First-principles data

(100)-oriented HfZrNb2Si2 surface [I4mm], 5.7 Å thick film by r²SCAN+SOC (remark: doubtful: it includes the strain energy of another functional's geometry) => surface energy per unit area 2.47 J/m²
(110)-oriented Ni2P2O7 surface [C2/m], 5.0 Å thick film by BEEF-vdW (remark: not the ground state; doubtful: it includes the strain energy of another functional's geometry) => surface energy per unit area 0.47 J/m²
(110)-oriented Ta4Mo5 surface [I4/mmm], 6.8 Å thick film by MS0 (remark: doubtful: it includes the strain energy of another functional's geometry) => surface energy per unit area 2.95 J/m²
(110)-oriented MgPt2Al surface [P4/mmm], 10.2 Å thick film by optB88-vdW (remark: doubtful: it includes the strain energy of another functional's geometry) => surface energy per unit area 1.51 J/m²